DFT results

formula & symmetry & theory & remark & ΔHf [eV atom⁻¹] \\
\hline
AgAuAl2O4 (silver gold aluminum oxide) & P-6m2 & mBEEF & doubtful: it includes the strain energy of another functional's geometry & -2.1 \\
SrCaIrAuIn4 & P1 & DFT-PBEsol & - & -0.5 \\
Zr2InAl intermetallic & I-4m2 & TM & doubtful: it includes the strain energy of another functional's geometry & -0.4 \\
LaScPt2Zn intermetallic & I-4m2 & DFT (r2SCAN) & - & -1.1 \\
Ga4Se4TeS & Pmm2 & DFT (r2SCAN) & - & -0.7 \\
WZnAl2 intermetallic & I-4m2 & PET-MAD-S 1.6 (machine-learned potential) & - & -0.1 \\
NbVMn2 intermetallic & P4/mmm & vdW-DF2 & doubtful: it includes the strain energy of another functional's geometry & -0.1 \\
ScMoO4F & C2/m & r2SCAN+D3(BJ) & doubtful: it relaxed to a cell whose proportions differ from the given one's by over 8% & -3.0 \\